Simulation summary

Compound	Symmetry	System	Functional	Energy relative to the unstrained structure [meV/atom]	Uniaxial stress (+ tensile, − compressive) [GPa]
LaYScAlO6	R3	-1.5% axial strain in the [11-20] direction	PET-MAD-S 1.6+D3(BJ) (machine-learned potential)	2.031	-3.449